HfO$_{2}$ (space group Pca2$_{1}$, No. 29), complex of an Y atom occupying a Hf lattice site and a F atom occupying an O lattice site, charge -1, spin 1/2, on the O site with 3 Hf at a mean 2.10 Å, about C1 symmetry, nucleus: Hf with 7 O at 2.06 to 2.22 Å, 3.38 Å from the atom with the most spin by HSE06 (remark: hardly checked against measurements for such a metal; this charge is never the stable one; the electron may be partly the host's own; the orbital term is left out, and may be large; the isotropic part lacks core polarization) → ¹⁷⁷Hf principal hyperfine coupling constant (smallest in magnitude) 28.5 MHz, principal component of A(¹⁷⁷Hf) with the second-largest magnitude 30.7 MHz, ¹⁷⁷Hf A-tensor eigenvalue of largest magnitude 32.0 MHz
ordered Hf$_{0.5}$Zr$_{0.5}$O$_{2}$ (space group Pc, No. 7), complex of a Ti atom occupying a Hf lattice site and an Al atom occupying a Zr lattice site, polar orthorhombic phase, Hf and Zr in alternate (001) planes, charge -2, spin 1/2, about C1 symmetry, nucleus: Hf with 7 O at 2.02 to 2.31 Å, 3.78 Å from the atom with the most spin by HSE06 (remark: hardly checked against measurements for such a metal; the isotropic part lacks core polarization) → ¹⁷⁷Hf principal hyperfine coupling constant (smallest in magnitude) 2.50 MHz, principal component of A(¹⁷⁷Hf) with the second-largest magnitude 2.61 MHz, ¹⁷⁷Hf A-tensor eigenvalue of largest magnitude 3.35 MHz
zircon-type HfSiO$_{4}$, complex of a Ti atom occupying a Hf lattice site and a P atom occupying a Si lattice site, charge -2, spin 1/2, about C1 symmetry, nucleus: Hf with 8 O at 2.10 to 2.30 Å, 3.65 Å from the atom with the most spin by HSE06 (remark: hardly checked against measurements for such a metal; the isotropic part lacks core polarization) → ¹⁷⁷Hf principal hyperfine coupling constant (smallest in magnitude) 4.82 MHz, principal component of A(¹⁷⁷Hf) with the second-largest magnitude 4.90 MHz, ¹⁷⁷Hf A-tensor eigenvalue of largest magnitude 5.97 MHz